Compound & Space group & System & Functional & Result \\
\hline
rhombohedral TiW₂NbCo₈ & R3m & - & MACE-MPA-0 (machine-learned potential) & lowest zone-center optical phonon frequency (negative if imaginary) 69.85 cm-1 \\
spinel CdAl2S4 & Fd-3m & - & PET-MAD-S 1.6+D3(BJ) (machine-learned potential) & heat of formation -1.23 eV atom⁻¹ \\
monoclinic Mg₂ZnO₃ & C2/m & ε_biax = -2% in the (010) plane & PBE & average electron effective mass 0.30 m0 \\
orthorhombic SnGeSi₄ & Imm2 & ε_biax = -2.25% in the (001) plane & SCAN & calculated minimum vertical band gap 0.590 eV \\